First-principles data

crystal & symmetry & case & method & remark & result \\
\hline
BiSbS3 & R3m & free-standing 2D crystal, 1-layer & PBE+D3(BJ) & doubtful & ionization energy 6.05 eV \\
rhombohedral FeBiO3 & R3c & neutral Fe-on-Bi antisite (Fe_Bi), cell size N_atoms = 30 & DFT-LDA & - & net μ_spin per cell 5 Bohr magnetons; largest on-site spin moment 4.037 Bohr magnetons \\
ordered Hf0.2Zr0.8 & P-6m2 & neutral Zr-on-Hf antisite (Zr_Hf), cell size N_atoms = 40 & r2SCAN meta-GGA & - & DOS within ~0.4 eV of E_F 0.992 states/eV per atom \\
MoW3Se7Te & P3m1 & - & PBE0@PBE & - & computed maximum gap around the Fermi energy 1.892 eV; computed HOMO-LUMO energy gap ΔE_HL 1.892 eV \\